HSE06-D3(BJ)//r2SCAN+rVV10 predicts that the etch step (*O)3Si(OH) + HF(g) + HF(g) → (*O)2SiF(OH) + *OH + HF(g) (HF breaking the Si-O back bond, with a second HF as the proton's relay) on amorphous SiO2 with 1.4 free OH per nm² (at the Si that starts bonded to O at 1.62, O at 1.63, O at 1.65 and O at 1.66 Å, whose 1.66 Å bond breaks, 1.45 nm² cell) (remark: r2SCAN+rVV10 missed its lab check on barriers; a higher saddle may lie on the way; one patch of a glass that a learned potential made; one site of one small amorphous model; the surface is metastable, as it has a lower form) has a transition-state energy relative to the separated reactants of -0.22 eV and a reverse barrier height measured from the adsorbed product state of 2.25 eV. rev-vdW-DF2//r2SCAN+rVV10 gives the reaction HfCp2Me2 → C12H15Hf* + H* (by C-H scission; HfCp2Me2 = bis(cyclopentadienyl)dimethylhafnium) at a full inhibitor layer of pyridine (bound by pyridine → pyridine*; 2.5 per nm²) on bare Ru(0001) (1.57 nm² cell) (remark: not checked against measurements; the inhibitors move aside, over an unknown barrier) a transition-state energy relative to the separated reactants of 1.11 eV, an Ea from the adsorbed state of 1.78 eV, an inhibitor-induced shift in transition-state energy (inhibited minus uninhibited surface, each at its best site) of 2.14 eV and an E(adsorbed products) − E(separated reactants) of -0.03 eV. optB88-vdW//r2SCAN+rVV10 gives the reaction [C2F3O2]* + MoCl5 → Cl* + [C2F3O2]MoCl4 at a full inhibitor layer of CF3COOH (bound by CF3COOH + NH2* → C2O2F3* + NH3; 3.4 per nm²), less one molecule per cell, on amorphous Si₃N₄ with 4.3 NH₂ and 4.3 NH per 100 Å² of surface (1.16 nm² cell) (remark: not checked against measurements; its edge-sharing tetrahedra may be unusually reactive; one patch of a glass that a learned potential made; the slab has a lower form) a transition-state energy relative to the separated reactants of 1.17 eV, an Ea from the adsorbed state of 2.38 eV, an E(adsorbed products) − E(separated reactants) of -0.48 eV and an energy of the separated products relative to the separated reactants of 0.29 eV. optB88-vdW//r2SCAN+rVV10 predicts that the reaction Ru(PhEt)(Et-chd) → C16H21Ru* + H* (by C-H scission; Ru(PhEt)(Et-chd) = (1-ethyl-1,4-cyclohexadiene)(ethylbenzene)ruthenium) on clean W(110) surface (1.13 nm² cell) (remark: r2SCAN+rVV10 missed its lab check on barriers; crowded by its periodic images) has a transition-state energy relative to the separated reactants of -4.30 eV.